Calculated properties

monoclinic PaCN (C2/m, monoclinic); r2SCAN; net magnetic moment: 0.00 μB/atom